Computed values

At the rev-vdW-DF2 level, Al(N(CH3)2) adsorbed on Mo(110) shows a d_min(Al–Mo), adsorbate Al to surface Mo of 2.51 angstrom, a d_min(N–Mo), adsorbate N to surface Mo of 2.37 angstrom, an Al–N bond distance in the adsorbate of 1.90 angstrom and a C–N bond distance in the adsorbate of 1.48 angstrom.